Calculated properties

formula; theory; hole mass (harmonic mean over directions) [m_e]
CsCl-type cesium bromide; DFT (LDA); 0.885